First-principles data

## a-In-Ga-O (cation ratio In:Ga = 3:1), O atom (of a hydroxyl; neighbours Ga at 2.05 Å (which has 6 O), In at 2.15 Å (6 O); H at 0.973 Å; 0.97 Å from the defect) at interstitial H (charge +1; as a hydroxyl; nearest metals Ga at 2.2 Å, In at 2.6 Å, In at 3.0 Å, Ga at 3.1 Å and In at 3.2 Å), spectral broadening 1 eV, measured ZnO peak used as the energy calibration standard
LAK with a full core hole on r²SCAN geometries results
remark: not checked against measurements; a learned potential made the glass
peak absorption cross section at the oxygen K edge (1st peak out of 4): 1.32 Mb
absolute height of the 2nd of 4 peaks in the oxygen K-edge absorption spectrum: 0.62 Mb
O K-edge XAS peak height (absolute cross section, 3rd of 4 peaks): 0.51 Mb
O K-edge absorption cross section at the 4th of 4 peaks: 0.52 Mb

## the reaction HCOO* → HCO* + O* on Ir(100)
rev-vdW-DF2 results
remark: this method missed its lab check
E_TS − E_IS, with the adsorbed reactant as initial state: 0.71 eV

## acetylacetone (enol) adsorbed on bare tetragonal W2N(001), of the β-Mo2N type, undissociated, 0.68 molecules/nm²
vdW-DF2 results
remark: the surface is metastable, as it has a lower form
shortest O(adsorbate)-W(surface) bond length: 2.09 angstrom

## amorphous HfO2 surface at a coverage of 6.7 OH per nm², surface Hf atom (bonded to 6 O, and to I of the adsorbate; 3.1 Å below the adsorbate-free surface's top heavy atom) beside intact adsorbed SiI4, adsorbate coverage of 0.84 per nm²
r²SCAN ΔSCF on r²SCAN+rVV10 geometries results
remark: its lab check passed, but had no case like this; one small patch, and a learned potential made the glass; its calibration, in a metal, may not carry over; at best metastable, as a reacted form is lower; less sure for a transition metal in a compound
Hf 4f7/2 binding energy (referenced to the vacuum level of the adsorbate-free surface, calibrated to one measured line): 20.93 eV

## C at the Σ17 (530)[001] symmetric tilt boundary in bcc W, areal solute density 1/0.88 nm⁻²
r²SCAN results
remark: this method missed its lab check
lowest segregation energy, referenced to an interstitial site in bulk W (negative values favour segregation): -2.83 eV

## β-Si3N4 (P63/m), B on Si's site next to a vacancy of N, on the N site with 3 Si neighbours at a mean 1.73 Å, net spin 0 μB at charge +2 and 1 μB at charge +1
HISS results
remark: one charge is never the lowest (negative U); this method missed its lab check
(2+/1+) level relative to the valence band maximum: 2.16 eV
(2+/1+) level's depth below the conduction band minimum: 4.47 eV

## Hf0.5Zr0.5O2 with the monoclinic P21/c structure and dual cation substitution by Al (3.12%) and P (3.12%), 0 GPa, Hf15Zr15AlPO64 quasirandom supercell, single configuration
GGA-PBEsol results
remark: not checked against measurements
energy difference from the polar Pca2_1 phase, E − E(Pca2_1): -61.4 meV per formula unit

## adsorbate-free rutile-type GeO2(110), ordered monolayer of the sulfonic acid C18H38O3S (R-SO3H → RSO3* + H*, R = octadecyl, H* on a surface anion), grafting density 2.8 molecules/nm², 1 per simulation cell
optB88-vdW on rev-vdW-DF2 geometries results
remark: not checked against measurements; sensitive to the slab's thickness
average reaction energy per adsorbate (uncoated surface and gas as reference, negative = favourable): -4.38 eV

## short-circuited V(111)/ZrO2(111)/V(111) capacitor with the film in the ferroelectric Pca2_1 phase, 6 cation layers in the film, V (bcc, Im-3m) strained to the film's in-plane lattice, sharp-interface monodomain model, P defined with respect to cubic fluorite
RPBE on r²SCAN+rVV10 geometries results
remark: the same calculation in r2SCAN+rVV10 missed its lab check; an electrode reconstructed; includes any change in the interface's bonding
change in electron Schottky barrier height on polarization reversal (P away from minus toward the electrode): -0.14 eV

## O_i close to the Si(111)–SiO2 boundary, depth 2.9 Å in amorphous SiO2 measured from interface 1, bonds to 1 O and 1 Si in the 0 charge state and to 2 Si in the -2 state
HSE results
remark: one site in one model
net magnetic moment (spin only) in charge state 0: 0.00 μB
length of the shortest bond formed by the O atom, with O, in the 0 charge state: 1.447 angstrom
IAO charge of the O atom, charge state 0: -0.48 e

## O interstitial adjacent to the As-terminated In0.5Ga0.5As(001)/Al2O3 interface, 0.0 Å into the amorphous Al2O3 from interface 1, the upper As-terminated (001) face of In0.5Ga0.5As against Al2O3, bonded to 2 Al + 1 Ga at charge 0, bonded to 2 Al at charge -2
HISS results
remark: one site in one model; one charge is only metastable; the glass itself may hold the carrier; the defect moves or rebonds away from this site; the same calculation in HSE06 missed its lab check
(0/-2) charge transition level above the VBM of In0.5Ga0.5As: 1.10 eV

## Ti2AlC (P63/mmc), V migration by the vacancy mechanism, starting from V on Al's site and a vacancy of Al, whose lowest pair has V moved to Ti's site
PBEsol on r²SCAN geometries results
remark: not checked against measurements; the host rearranges differently round the pair and the lone vacancy
solute–vacancy binding energy (positive = attractive): 0.49 eV

## a-Ga2O3, Ga atom (with a share of the trapped electrons; neighbours O at 1.90, 1.90 and 1.94 Å; H at 2.13 Å; nearest metal Ga at 2.41 Å; 1.68 Å from the defect) at an O vacancy holding one H (charge -1; as H on metal; the missing O was bonded to 3 Ga; nearest metals Ga at 1.7 Å, Ga at 1.7 Å, Ga at 2.0 Å, Ga at 3.3 Å and Ga at 3.3 Å)
r²SCAN ΔSCF results
remark: not checked against measurements; a learned potential made the glass; metals trap two of the electrons; without the cell's charged background, about 0.2 eV higher per unit of positive charge
Ga 2p core-level binding energy shift relative to the Ga average in the defect-free film: -0.94 eV

## bixbyite yttrium(III) oxide, Sb incorporated on the Y sublattice, charge -3, spin 1/2, on the Y site with 6 O at a mean 2.28 Å, about C2 symmetry, nucleus: Sb with 2 O at 2.15 to 2.16 Å, part of the defect and with the most spin
DD-PBE0 on HSE06 geometries results
remark: this charge is never the stable one
atomic spin population (Voronoi partitioning): 0.511 electrons

## gas-phase ligand-exchange reaction Ta(CH3)3Cl2 + AlCl3 → Ta(CH3)2Cl3 + Al(CH3)Cl2
ωB97X-D3(BJ) results
first reactant's reacting Ta–C bond length: 2.14 angstrom
Ta–C Mayer bond order in the first reactant (reacting bond): 1.10
Hirshfeld charge q_Ta in reactant 1: 0.68 e
Al–Cl interatomic distance for the bond undergoing reaction in the second reactant: 2.07 angstrom
Mayer bond order of the reacting Al-Cl bond in the second reactant: 1.27
q_Hirshfeld(Al) in reactant 2: 0.54 e

## 4H-carborundum, Ca incorporated on the Si sublattice, 4H polytype, charge -1, spin 1/2, on the quasi-cubic site of Si, about Cs symmetry, nucleus: C with 3 Si at 1.80 to 1.81 Å and 1 Ca at 2.23 Å, 3.76 Å from the atom with the most spin, mean of 2 alike
HSE results
A(¹³C) principal value (smallest in magnitude): -0.60 MHz
intermediate-magnitude principal value of the ¹³C hyperfine tensor: -0.90 MHz
¹³C hyperfine tensor eigenvalue with the largest absolute value: 10.7 MHz
core spin-polarisation contribution to the ¹³C Fermi contact term: -4.23 MHz